Simulation summary

Pd_4/ZnO(10-10) (wurtzite, bare surface), lowest-energy 3D or upright configuration by r²SCAN+rVV10 → minimum Pd–Pd distance within the cluster 2.48 Å, distance to the nearest surface O atom 2.15 Å, net Bader charge of the cluster 0.19 e, m_s of the cluster (Hirshfeld, net) 1.9 Bohr magnetons, metal–support adhesion energy of the whole cluster, with the free cluster held in its adsorbed shape (positive if bound) 4.92 eV
supported Pd_6 cluster on W(110) with a half-monolayer (2×1) adlayer of O in 3-fold hollows, lowest-energy 3D or upright configuration by r²SCAN+rVV10 → minimum Pd–Pd distance within the cluster 2.56 Å, distance to the nearest surface O atom 2.06 Å, net Bader charge of the cluster -1.10 e, m_s of the cluster (Hirshfeld, net) 0.7 Bohr magnetons, metal–support adhesion energy of the whole cluster, with the free cluster held in its adsorbed shape (positive if bound) 13.28 eV